Simulation summary

## Ba2N2At(010) surface (space group C2/c), 8.8 Å thin film
rev-vdW-DF2 results
valence band maximum below the vacuum level: 2.4 eV

## AuSn4Sb3 (space group Pmn21), (110) surface, 12.0 Å film
r2SCAN results
valence band maximum below the vacuum level: 4.6 eV